1. α-cristobalite SiO2(101) with 4.9 single silanols per nm², band of the C-C stretch of CH2 bonded to two C (mixed with the skeletal bend at CH2 bonded to two C; C-C stretch of CH2 bonded to C and N; one mode per cell) at the reacting site after the step O-H* + SiMe3(NC4H8) → O-SiMe2(NC4H8)* + CH4, 1.6 nm² cell: PBEsol (remark: such values missed their lab check in r2SCAN+rVV10; the product may have lower forms) harmonic vibrational wavenumber ν̃ 899 cm-1
2. gas-phase ligand exchange Ir(Me-amd)(CO)2 + AlCl3 → IrCl(CO)2 + Al(Me-amd)Cl2, Me-amd: N,N'-dimethylacetamidinate: PW6B95-D3(BJ)//ωB97X-D3(BJ) (remark: not checked against measurements) enthalpy of the singlet transition state for step 1 of 2 relative to the separated reactants at 298 K -118.2 kJ mol⁻¹
3. NH<sub>2</sub>/NH<sub>3</sub>-terminated GaN(0001) (3:1 ratio, one ligand on every top Ga), etch step *Ga + *NH2 + HI(g) → *Ga-I + NH3(g) (HI turning NH2 into NH3), 1.05 nm² cell: r²SCAN+rVV10 (remark: the polar slab has an unscreened field; the saddle covers only a later part of the step; the saddle may be that of another motion) ZPVE correction to the energy barrier measured from the first point of the pathway 0.03 eV, ΔZPE of the transition state relative to the separated reactants 0.24 eV
4. gas-phase dissociation GeF(hmds)⁺ → Ge(hmds)⁺ + F, hmds: bis(trimethylsilyl)amido: ωB97M-V//ωB97X-D3(BJ) (remark: not checked against measurements) dissociation energy D_0 2.80 eV
5. [WOF<sub>5</sub>]⁻/[WOF<sub>5</sub>]²⁻ redox couple in water: ωB97M-V/C-PCM//B3LYP-D4 with no outer waters and a literature proton hydration energy (remark: the same calculation in ωB97M-V/SMD missed its lab check) E° vs SHE -0.28 V
6. CaF2 (Fm-3m), O on F's site next to a vacancy of F, in its lowest form at each charge: HSE06 (remark: the supercell may bias an open shell's anisotropy; not checked against measurements) biaxial strain coefficient of the defect formation energy ((001) plane, tensile positive), lowest value over all orientations, charge state +1, Fermi energy at the valence-band edge -25 meV/%, max. slope of formation energy vs. (001) biaxial tensile strain across orientational variants of the defect, q = +1, E<sub>F</sub> = VBM -19 meV/%, lowest slope of formation energy vs. tensile strain among defect orientations, uniaxial stress along [110], charge +1, Fermi level at the valence band maximum -11 meV/%, formation energy change per unit tensile strain under [110] uniaxial stress, highest value over orientations, q = +1, E<sub>F</sub> at the valence band maximum 1 meV/%
7. amorphous InGaZnO<sub>4</sub> with a surface OH density of 6.9 nm⁻², band of the bend of OH bonded to Ga and In (the highest in wavenumber of 4 such; one mode per cell) at the reacting site after the step O-H* + O-WF5* → (O)2WF4* + HF (earlier: WF6 binds at O-H and loses F as HF), 1.2 nm² cell: PBEsol (remark: such values missed their lab check in r2SCAN+rVV10; one small patch, and a learned potential made the glass; the product may have lower forms) harmonic vibrational wavenumber ν̃ 1148 cm-1
8. amorphous ternary oxide containing indium and gallium in a mole ratio of 1 to 1, O atom (bonded to 1 In and 2 Ga at 1.83 to 2.07 Å), defect-free, quenched sample 7: LAK on r²SCAN geometries (remark: such values missed their lab check; a learned potential made the glass) nuclear quadrupole coupling constant C_Q of ¹⁷O 5.23 MHz